Computed values

We ran vdW-DF-cx on NbSe2Br2 in C2/m, #12 and found that its formation enthalpy is -0.78 eV atom⁻¹.
When zircon-type YVO4 is calculated with r²SCAN, the average voltage vs. Li down to 0.05 V is 0.97 V, the gravimetric Li capacity (0.05 V lower cut-off) is 657 mAh/g and the ΔV/V0 after Li uptake to a lower cutoff of 0.05 V is 38 %.
We ran r²SCAN on the Y-Mg-Rh-Bi compound Y2Mg3Rh8Bi3 in Pm-3m, #221 and found that its volume is 17.5 Å³ per atom.
When TaMnP in Pnma (double counting: fixed, kelvin: 600) is calculated with PBEsol+DMFT at 600 K with a fixed double counting, the relative DMFT spectral weight of the magnetic ions at the poorer gap edge (taken as 0 for no gap or a gap set by a wide band) is 0.0 %.
We ran r²SCAN on iron cobalt boride (FeCoB) in Fmmm, #69 and found that its maximum on-site magnetic moment is 2.40 μ_B and its absolute DOS spin polarization at EF is 59 %.
When rubidium scandium chromium fluoride (Rb2ScCrF6) in Fm-3m, #225 is calculated with r2SCAN+U (remark: the magnetic order is undecided), the net magnetic moment μ is 0.50 Bohr magnetons per atom.
When strontium manganese gallium oxide (Sr2MnGaO5) in P4/mmm, #123 is calculated with r2SCAN+U, the formation enthalpy is -2.56 eV atom⁻¹.
We ran GGA-PBE on VMnB8 in P21212 and found that its K0 is 257 GPa.